[DFT (PBEsol)] Ta [Im-3m], randomly distributed substitutional I on Ta sites, 3.0 for every 100 atomic sites of the perfect crystal: DOS at EF = 1.2 states/(eV atom)
[PBE0-D3(BJ)/SMD//B3LYP-D4] aqueous cleavage of the Si-F bond of Si(SiH3)3-F (a cluster model of silicon after a halogen's etch) by HO2⁻ (keeping its O-O bond), extra explicit waters: 3, etchant: 1 M, mechanism: associative (remark: this method missed its lab check; another of the molecules may react from a side branch more easily): ΔG‡ at 25 °C (maximum rise in G from the reactants or any prior minimum) = 39.9 kJ mol⁻¹, base-10 logarithm of the per-bond Eyring rate in s⁻¹ at 25 °C and an etchant concentration of 1 mol L⁻¹ = 5.8
[DFT (r2SCAN)] Si2N2O [Cmc21], C_i, in the lowest-energy configuration along its migration path (remark: a rival form or path lies close; not checked against measurements): defect relaxation volume for q = 0 = 7.5 Å³
[ωB97M-V//ωB97X-D3(BJ)] reactant complex of the gas-phase protolysis Mo((CH3)3CN)2Cl2 + HCOOH → Mo((CH3)3CN)2(HCOO)Cl + HCl, spin-zero state (remark: not checked against measurements): enthalpy relative to the separated reactants at 298 K = -44.6 kJ mol⁻¹
[HSE06 on r2SCAN geometries] a-In–Ga–Zn–O with cation ratio In:Ga:Zn = 3:2:1, O atom (bonded to 3 In and 1 Zn; 3.34 Å from the defect) at an O vacancy holding one H (charge -1; as H on metal; the missing O was bonded to 1 In, 1 Ga and 2 Zn; nearest metals Ga at 1.8 Å, Zn at 2.1 Å, In at 2.4 Å, Zn at 2.7 Å and Ga at 3.2 Å) (remark: such values missed their lab check; a learned potential made the glass; it may ionize in a larger cell; metals trap two of the electrons, and in HSE06 such forms are almost never as stable as charge +1): ¹⁷O quadrupolar coupling constant C_Q = -1.71 MHz
[rev-vdW-DF2] a parallel bilayer of Bi2Te3 in AbCaB CaBcA stacking, sites lettered from the bottom, anions in capitals (remark: not checked against measurements): VB edge position relative to E_vac on the upper side = -5.210 eV, conduction band edge with respect to the vacuum level above the slab = -4.629 eV
[r2SCAN with half a core hole] amorphous In-Ga-Zn oxide (In:Ga:Zn = 1:4:1), O atom (of a hydroxyl; neighbours Ga at 1.84 Å (which has 5 O), Zn at 1.93 Å (4 O); H at 0.993 Å; 0.99 Å from the defect) at interstitial H (charge +1; as a hydroxyl; nearest metals Zn at 2.5 Å, Ga at 2.5 Å, Ga at 2.6 Å, Zn at 2.6 Å and Ga at 2.7 Å), 1 eV broadening, energy scale calibrated to ZnO's measured peak (remark: not checked against measurements; a learned potential made the glass): O K-edge XANES peak cross-section (only peak) = 1.25 Mb
[r2SCAN ΔSCF on r2SCAN+rVV10 geometries] SiO2(101) (α-cristobalite, single SiOH: 4.9 nm⁻²), surface O atom (bonded to Si, and to Ga of the adsorbate; accepting an H bond from O; 0.1 Å below the adsorbate-free surface's top heavy atom) beside reacted Ga(NEt2)3 (turned into C12H31GaN3 (with H from the slab, on O)), at a coverage of 0.61/nm² (remark: its lab check passed, but had no case like this; other products may be lower): O 1s BE (vs. E_vac of the adsorbate-free surface, one-point calibration to experiment) = 536.63 eV, O 1s relative binding energy (substrate line set to zero) = -1.34 eV, initial-state O 1s chemical shift referenced to the substrate signal = -0.74 eV, relaxation contribution to the O 1s chemical shift with respect to the substrate peak = -0.60 eV
[hybrid DFT (HSE06)] alpha-Al2O3 [R-3c], Hf on Al's site next to Hf on Al's site, charge +1, spin 1/2, about D3 symmetry, nucleus: O with 2 Al at 1.87 Å and 2 Hf at 2.15 Å, 2.15 Å from the atom with the most spin, mean of 3 alike: p contribution to the site's PAW-sphere spin magnetisation = 0.016 electrons
[r2SCAN+rVV10] tetragonal (P4mm) PbTiO3(001) sandwiched between short-circuited Fe(001) electrodes, 17 cation planes thick, ending in TiO2, bcc Fe strained to fit the film, abrupt single-domain model, at the interface that the polarization points toward (remark: not checked against measurements): film–electrode spacing, measured from the outermost cations to the first electrode plane = 1.83 angstrom, corrugation of the electrode plane nearest the film = 0.00 angstrom, areal Bader charge density of the nearer half of the electrode = 1.57 e/nm², mean magnetic moment in the electrode's first plane = 2.88 μB, average atoms-in-molecules (AIM) charge q(O) of the film's outermost oxygen = -1.26 e, maximum vertical offset Δz of the film's O from its outermost cations (positive toward the electrode) = -0.16 angstrom
[r2SCAN+rVV10//rev-vdW-DF2] dissociation of adsorbed Ru(acac)2(CO)2 into Ru(acac)(CO)2* and acac* on ruthenium(0001) bearing an Zn precoverage of 15.7 nm⁻², 1.59 nm² cell, acac: acetylacetonate (remark: the same calculation in rev-vdW-DF2 missed its lab check on clean surfaces' barriers; DFT didn't follow the whole path): ETS − EIS, with the adsorbed reactant as initial state = 0.92 eV, ETS relative to the gas-phase reactant = 0.25 eV
[CCSD(T)//ωB97X-D3(BJ)] homogeneous gas-phase protolytic reaction between SiH2I2 and (CH3)2NNH2 producing SiH2INHN(CH3)2 and HI (remark: the same calculation in ωB97M-V missed its lab check on activation energies; the saddle lies below the separated products; its basis overbinds saddles with such heavy atoms, so the barrier is probably too low): Δ‡H at 298 K (singlet PES, referenced to separated reactants) = 5.7 kJ mol⁻¹